Calculated properties

We ran DFT (r2SCAN) on KNaSnF6 (Pna21) and found that its static dielectric constant ε_0 is 5.
We ran r²SCAN+U and HSE06 on MnHfSb2O8 (Cmmm) and found that its static dielectric constant ε_0 is 14.
When orthorhombic Ba3BiO3Cl3 (Pnma) is calculated with r²SCAN and r²SCAN+rVV10, the static dielectric constant ε_0 is 9.
We ran PBEsol+U on tetragonal YbOBr (P4/nmm) and found that its static dielectric constant ε_0 is 15.